* adsorbate-free Al (111) facet, surface Al atom (bonded to 8 Al, and to W of the adsorbate; 0.1 Å below the adsorbate-free surface's top heavy atom; one of 3 alike) beside the adsorbed product of the step W(CO)5* → W(CO)4* + CO* (earlier: W(CO)6 dissociates at its bond to CO), adsorbate coverage of 0.91 per nm²: PBEsol ΔSCF on r²SCAN+rVV10 geometries (remark: its lab check passed, but had no case like this; the product may have lower forms) core-level Al 2p3/2 binding energy (from the Fermi level, calibrated to one measured line) 72.63 eV, core-level Al 2p3/2 binding-energy shift (relative to the substrate's own line) -0.01 eV